Computed values

amorphous-phase Hf2Si2O5N2, reaction Hf-O + HBr → Hf-Br + H-O of one molecule with one Hf-O bond, at one 2.02 Å bond picked for a low transition state, with the attacked Hf bonded to 3 O and 2 N, and the leaving O to 1 Si and 1 Hf at an angle of 104° to the bond, at the transition state by r2SCAN+rVV10 (remark: a learned potential made the glass; the attacked bond doesn't fully break) -> partial charge of the attacked hafnium from Bader analysis 2.53 e, leaving O Bader charge -1.50 e, Bader charge on the Br atom of the molecule -0.23 e, Bader charge of the transferred hydrogen 0.27 e
amorphous-phase HfAl2O5, reaction Hf-O + H2 → Hf-H + H-O of one molecule with one Hf-O bond, at one 2.07 Å bond picked for a low product, with the attacked Hf bonded to 7 O, and the leaving O to 2 Al and 1 Hf at angles of 103° and 104° to the bond, at the transition state by r2SCAN+rVV10 (remark: a learned potential made the glass; the attacked bond doesn't fully break; a higher saddle may lie on the way) -> partial charge of the attacked hafnium from Bader analysis 2.50 e, leaving O Bader charge -1.48 e, partial charge (Bader) on the attacking H of the molecule -0.51 e, Bader charge of the transferred hydrogen 0.62 e
amorphous-phase HfO2, reaction Hf-O + H2S → Hf-SH + H-O of one molecule with one Hf-O bond, isolated glass, no molecule, typical Hf–O bond 2.28 Å, attacked Hf with 8 O, leaving O bonded to 4 Hf, angles to the bond 90°, 97° and 100° by r2SCAN+rVV10 (remark: a learned potential made the glass) -> partial charge of the attacked hafnium from Bader analysis 2.64 e, leaving O Bader charge -1.33 e